Task: estimate the r2SCAN molecular dynamics result for the recoil ejection of GaCl from the surface of rearranged form of amorphous InGaZnO4 with OH, then modified (added HCl: 1.7 per nm²) (kick along the outward normal to the group GaCl as a whole, which has 3 Ga-O bonds to the surface and whose Ga lies 1.71 Å below the highest atom, 1.16 nm² cell at 0 K) (remark: not checked against measurements; may be off, as the trajectory didn't conserve energy well; a learned potential made the glass).
Answer: est. post-escape outward K.E. of GaCl(OH)2 (recoil energy 9.045 eV) 0.01 eV

Task: estimate the LAK on r2SCAN geometries result for an O atom (bonded to 1 In and 2 Ga at 1.85 to 2.11 Å) in amorphous InGaO_x (In/Ga = 1/1) (defect-free, quenched sample 7) (remark: such values missed their lab check; a learned potential made the glass).
Answer: ¹⁷O NMR quadrupolar coupling parameter C_Q 5.76 MHz

Q: What does DD-RSH-CAM give for Pb on Zr's site in HfZrO4 in P-1 (an ordered alloy) (remark: a further charge may be stable)?
A: The highest stable charge state is 0.00 e and the lowest stable charge state is -2 e.

Q: What does ωB97M-V//ωB97X-D3(BJ) give for the gas-phase reaction of SiH3N(CH3)2 with CH3CH2OH giving SiH2(N(CH3)2)(OCH2CH3) and H2?
A: The heat of reaction ΔH at 298 K is -106.3 kJ mol⁻¹, the free enthalpy of reaction ΔrG at 100 °C and 1 bar is -84.7 kJ mol⁻¹, the free enthalpy of reaction ΔrG at 200 °C and 1 bar is -78.5 kJ mol⁻¹, the free enthalpy of reaction ΔrG at 300 °C and 1 bar is -72.5 kJ mol⁻¹ and the free enthalpy of reaction ΔrG at 400 °C and 1 bar is -66.6 kJ mol⁻¹.

Q: What does r2SCAN+rVV10 give for the band of the antisymmetric C-H stretch of CH3 bonded to N (the lower in wavenumber of 2 such; 5 modes per cell) at the reacting site after the step B-O-H* + Hf(NMe2)4 → B-O-Hf(NMe2)3* + HNMe2 (earlier: BCl3 binds at O-H and loses Cl as HCl, then H2O replaces the grafted group's Cl with OH, releasing HCl (twice)) on α-cristobalite SiO2(101) with 4.9 single silanols per nm² (1.6 nm² cell) (remark: not checked against measurements; the product may have lower forms)?
A: The infrared band strength per cell for out-of-plane polarisation is 61 km/mol.

Task: estimate the LAK ΔSCF on r2SCAN geometries result for an O atom (neighbours Ga at 1.86 Å (which has 4 O), Ga at 1.89 Å (4 O), Zn at 1.97 Å (4 O)) in amorphous GaZnO_x (Ga/Zn = 1/1) (defect-free, quenched sample 8) (remark: not checked against measurements; a learned potential made the glass).
Answer: O 1s XPS binding energy shift vs. the mean over O atoms in the defect-free film 0.41 eV

Task: estimate the optB88-vdW//rev-vdW-DF2 result for the reaction Ni(tmeda)Cl* + AlH3Cl* → NiH(tmeda)Cl* + AlH2Cl* on Al-terminated Ni2Al3(10-11) (tmeda: tetramethylethylenediamine) (remark: the same calculation in rev-vdW-DF2 missed its lab check; the barrier may be far too high, as the path may not begin at the reactant's lowest pose; only an estimate, as no saddle converged).
Answer: activation barrier with respect to the separately adsorbed reactants 0.54 eV

Q: What does r2SCAN give for a Zn atom (bonded to 4 O; 3.61 Å from the defect) at interstitial H (charge +1; as a hydroxyl; nearest metals Ga at 2.4 Å, Zn at 2.5 Å, Ga at 2.5 Å, Ga at 2.6 Å and Zn at 3.3 Å) in amorphous Ga-Zn oxide (Ga:Zn = 2:1) (remark: such values missed their lab check; a learned potential made the glass; the sign means little, as η is near 1)?
A: The ⁶⁷Zn C_Q is 27.7 MHz and the asymmetry parameter η of the electric field gradient tensor is 0.92.

Q: What does HSE06 give for a Si dangling bond (backed by two Si and one O) near the interface of SiO2 on Si(001) (1.2 Å into the Si from interface 1, total charge 0, reaction: Si-Cl + H2O → Si-OH + HCl) (remark: one path at one site in one model; an end point may not be fully relaxed; not checked against measurements)?
A: The energy of the initial state with respect to a lone neutral passivated site and a free H2O molecule is -0.34 eV, the transition-state energy relative to the isolated neutral passivated site and gas-phase H2O is 0.95 eV and the final-state energy minus the summed energies of the separate neutral passivated site and gas-phase H2O molecule is 0.83 eV.

Q: What does r2SCAN give for Au on Si's site next to interstitial Li in diamond cubic Si in Fd-3m (net spin 2 μB at charge 0 and 1 μB at charge -1) (remark: the spin is unsure; such values missed their lab check)?
A: The ΔE_rel at q = 0, initial geometry q = -1 is 0.08 eV, the Huang–Rhys factor on the q = 0 potential energy surface, starting from the q = -1 structure is 3.8, the accepting-mode phonon energy ħΩ for charge state 0, along the 0/-1 configuration coordinate is 20 meV, the ΔE_rel at q = -1, initial geometry q = 0 is 0.06 eV, the Huang–Rhys factor on the q = -1 potential energy surface, starting from the q = 0 structure is 3.3 and the accepting-mode phonon energy ħΩ for charge state -1, along the 0/-1 configuration coordinate is 19 meV.

Task: estimate the r2SCAN+rVV10//rev-vdW-DF2 result for N2H4(ads) → NH2NH(ads) + H(ads) on Ru(10-15) at a C2H5 precoverage of 5.9 nm⁻² (1.35 nm² cell) (remark: the same calculation in rev-vdW-DF2 missed its lab check on clean surfaces' barriers; the layer rearranges into a lower form than its reference; the layer rearranges into a higher form than its reference, and a lower one may exist; the layer has a lower arrangement that the search missed; the barrier may be too high, as the path starts above the reactants' lowest state; the search may have missed a lower arrangement of the layer).
Answer: activation energy of the reverse reaction from the separately adsorbed products 1.54 eV

Task: estimate the G₀W₀@r2SCAN + r2SCAN relaxation energies result for Ag_Nb in zeta-niobia (remark: less sure for a partly filled d or f shell; the host's gap is unsure; not converged with the cell's size; not checked against measurements).
Answer: ε(-4/-3) − Ev 2.80 eV

Task: estimate the DD-r2SCAN result for a H_i-Zr_Sc pair in cubic scandium(III) oxide (in its lowest form at each charge) (remark: not checked against measurements).
Answer: relaxation volume in charge state 0 4.0 Å³, (dE_f/dε_∥)_min over orientations, (001) biaxial strain, tension positive, q = 0 -60 meV/%, max. slope of formation energy vs. (001) biaxial tensile strain across orientational variants of the defect, charge 0 -47 meV/%, lowest slope of formation energy vs. tensile strain among defect orientations, uniaxial stress along [110], charge 0 -41 meV/% and dE_f/dε for uniaxial stress ∥ [110] (ε > 0 in tension, q = 0, max. over orientations) -6 meV/%

Q: What does harmonic transition-state theory on r2SCAN+rVV10//rev-vdW-DF2 give for the reaction TiCpCl3* → TiCpCl2* + Cl* on Al-terminated Al3Ti(110) precovered with 17.1 H per nm² (1.4 nm² cell) (remark: the same calculation in rev-vdW-DF2 missed its lab check on clean surfaces' barriers; the layer rearranges into a higher form than its reference, and a lower one may exist; the search may have missed a lower arrangement of the layer; may be too fast, as any rise to the separated fragments isn't counted)?
A: The log10(kf/s⁻¹) at 200 °C is 10.2, the log10(kf/s⁻¹) at 300 °C is 10.6 and the log10(kf/s⁻¹) at 400 °C is 10.9.

Task: estimate the HSE06 result for Ru_Ge in germanium (at the measured lattice, charge -1, spin 1/2, about C3v symmetry) (remark: sensitive to the k-mesh).
Answer: summed spin population Σρ(Ge) 0.57 electrons and summed spin population Σρ(Ru) 0.43 electrons

Task: estimate the r2SCAN result for Ru_Mg in ZnMgO2 in Pmc2_1, No. 26 (an ordered alloy).
Answer: nearest-neighbor Ru-O distance (charge state +3) 1.82 Å, magnitude of the Ru displacement from its lattice site for defect charge +3 0.36 Å, nearest-neighbor Ru-O distance (charge state +2) 1.90 Å, magnitude of the Ru displacement from its lattice site for defect charge +2 0.30 Å, nearest-neighbor Ru-O distance (charge state +1) 2.07 Å and magnitude of the Ru displacement from its lattice site for defect charge +1 0.02 Å

Task: estimate the r2SCAN+rVV10 on rev-vdW-DF2 geometries result for an ordered monolayer of the amine C4H11N (R-NH2 → RNH2*, R = butyl) on uncoated RuAl(110) substrate (remark: this kind of calculation missed its lab check; r2SCAN+rVV10's magnetism here may be an artefact).
Answer: grafting density σ with minimum energy per molecule (σ = 3.19, 3.99 or 5.32) 3.19 molecules/nm²

Task: estimate the r2SCAN result for an O atom (bonded to 1 In and 2 Zn; 3.77 Å from the defect) at an O vacancy holding two H (charge +2; as one H on metal and a hydroxyl; the missing O was bonded to 4 In; nearest metals In at 2.2 Å, In at 2.2 Å, In at 2.5 Å, Zn at 3.0 Å and In at 3.1 Å) in amorphous multicomponent oxide with In, Ga and Zn cations in a mole ratio of 2:1:3 (remark: not checked against measurements; a learned potential made the glass; includes a lasting rearrangement of the glass; without the cell's charged background, about 0.2 eV higher per unit of positive charge; with the core hole its sign may differ).
Answer: initial-state oxygen 1s core-electron binding energy minus its mean value in the film without defects -0.16 eV and defect-induced initial-state shift in the O 1s binding energy of the same atom -0.03 eV

Task: estimate the HSE06 ΔSCF on r2SCAN+rVV10 geometries result for a C atom (in C5H7O2; bonded to 3 H and C; one of 2 alike) of reacted acetylacetone (enol) (split into C5H7O2 (on Hf) and H (on O)) on bare amorphous HfO2 (coverage 0.84 per nm²) (remark: its lab check passed, but had no case like this; one small patch, and a learned potential made the glass; other products may be lower).
Answer: C 1s core ionization energy (relative to the vacuum level of the surface with no adsorbate, calibrated using one experimental peak) 291.08 eV

Q: What does r2SCAN molecular dynamics give for one impact of a neutral 25 eV Ar atom on adsorbate-free amorphous Al2O3 (incident along the normal, aimed at a point 0.1 Å from the highest atom, which is O, on a line that passes 0.10 Å from O at the top and 1.49 Å from Al 0.5 Å below the top, slab at 0 K) (remark: not checked against measurements; one trajectory, not a mean; a learned potential made the glass)?
A: The count of broken slab bonds among the remaining atoms after relaxation is 4 and the number of bonds created between the surviving slab atoms after relaxation is 9.

Task: estimate the r2SCAN result for a Ga atom (bonded to 3 O and 1 H; to 4 O without the defect; 1.69 Å from the defect) at an O vacancy holding two H (charge +2; as one H on metal and a hydroxyl; the missing O was bonded to 2 Ga; nearest metals Ga at 1.8 Å, Ga at 2.0 Å, Ga at 2.7 Å, In at 3.3 Å and In at 3.5 Å) in amorphous InGaO_x (In/Ga = 1/2) (remark: not checked against measurements; a learned potential made the glass; without the cell's charged background, about 0.2 eV higher per unit of positive charge; with the core hole its sign may differ).
Answer: initial-state gallium 1s core-electron binding energy minus its mean value in the film without defects 0.97 eV and defect-induced initial-state shift in the Ga 1s binding energy of the same atom 0.84 eV

Task: estimate the RPBE on r2SCAN geometries result for amorphous Ta2N with one added Cu atom (relaxed from the largest voids, mean over sites) (remark: not checked against measurements; a learned potential made the glass; an estimate, as the glass settled further at some sites).
Answer: solution energy with bulk copper as the reference state 0.29 eV

Task: estimate the DD-PBE0 on HSE06 geometries result for Be on Ga's site next to Mg on Ga's site in wurtzite GaN in P63mc (charge -1, spin 1/2, about C1 symmetry, nucleus: Ga with 4 N at 1.94 to 1.96 Å, 3.43 Å from the atom with the most spin).
Answer: ⁶⁹Ga quadrupolar coupling constant CQ -8.59 MHz and Voronoi spin population of the atom -0.002 electrons

Task: estimate the r2SCAN+rVV10 with HSE06 band edges + a hydrogenic model with r2SCAN's band mass result for Ta on Pb's site in rock-salt PbSe in Fm-3m (remark: spin-orbit coupling matters here, and is left out; less sure for a partly filled d or f shell; this method missed its lab check).
Answer: ε(+2/+3) − Ev 0.71 eV, Ec − ε(+2/+3) 0.01 eV, ε(+1/+2) − Ev 0.72 eV, Ec − ε(+1/+2) 0.00 eV, ε(0/+1) − Ev 0.72 eV and Ec − ε(0/+1) 0.00 eV

Task: estimate the optB86b-vdW result for a 0°-aligned MgBr2-on-GaSe heterobilayer with AbbA-BcA stacking order (sites lettered from the bottom, anions in capitals, strained to a common lattice) (remark: not checked against measurements; sensitive to the choice of valence shells).
Answer: interlayer distance between facing atomic planes 3.283 Å

Q: What does BEEF-vdW on rescaled rev-vdW-DF2 geometries give for outward diffusion of C at the Si-terminated MnP-type RhSi(011) surface (axes b < a < c, 1.3 C atoms/nm², from its most stable site up to 2.15 Å deep to that on the surface) (remark: not checked against measurements; a lower route may have been missed)?
A: The overall activation barrier Ea (not ZPE-corrected) is 0.53 eV.

Task: estimate the optB88-vdW//rev-vdW-DF2 result for SiH2Cl adsorbed on the Cl-precovered (8.0 nm⁻²), Si-terminated (112) surface of tetragonal WSi2 (1.24 nm² cell) (remark: the same calculation in rev-vdW-DF2 missed its lab check on clean surfaces; the surface itself rearranges; the layer rearranges into a higher form than its reference, and a lower one may exist; the layer has a lower arrangement that the search missed; may include a further rebuilding of the surface).
Answer: formation energy relative to SiH4(g), HCl(g) and H2(g) -1.07 eV and change in E_ads with respect to the pristine surface (positive = less strongly bound) 0.69 eV

Q: What does r2SCAN on r2SCAN+rVV10 geometries give for an F atom (in F3W; bonded to W; one of 2 alike) of the adsorbed product of the step WF5* → WF4* + F* (earlier: WF6 dissociates at its bond to F) on pristine β-Si3N4(0001) (coverage 0.67 per nm²) (remark: the surface is metastable, as it has a lower form; the product may have lower forms; less sure, as electrons probably drifted into a level that the hole pulls down)?
A: The Bader charge of F with the core hole (hole charge included) is 0.04 e and the adsorbate Bader electron gain in the core-hole state (overstates charge transfer) is 0.54.

Task: estimate the RPBE on r2SCAN geometries result for Ir on Ni's site in NiSi in Pnma (rich limits set by the pure elements or spontaneous vacancies, ignoring other compounds) (remark: not checked against measurements).
Answer: dissolution energy of Ir from bulk Ir (Ni-rich) -0.50 eV and dissolution energy of Ir from bulk Ir (Si-rich) -1.43 eV

Task: estimate the ωB97M-V/SMD//B3LYP-D4 result for the aqueous cleavage of the Ge-Ge bond of Ge(GeH3)(OH)F-GeH3 (a cluster model of germanium) by F⁻ (3 further explicit waters, etchant at 1 mol/L, associative path) (remark: this method missed its lab check).
Answer: G(product complex) − G(separated reactants) at 25 °C 0.2 kJ mol⁻¹

Q: What does r2SCAN give for O_S in 2H-molybdenum(IV) sulfide in P6_3/mmc, No. 194 (2H polytype, at the measured lattice, charge 0, C3v symmetry, local vibrational mode: the highest of 3)?
A: The harmonic wavenumber shift Δν on substituting ¹⁸O for ¹⁶O at the defect's oxygen site is -26.0 cm-1.

Task: estimate the r2SCAN result for the recoil ejection of AlF from the surface of initially bare Al(110), then modified (added F: 1.1 per nm²) (kick along the outward normal to the group AlF as a whole, which has 7 Al-Al bonds to the surface and whose Al lies 1.68 Å below the highest atom, 0.90 nm² cell at 0 K) (remark: this method missed its lab check on differences between elements' cohesive energies).
Answer: unrelaxed removal energy of neutral AlF (all atoms fixed) 2.28 eV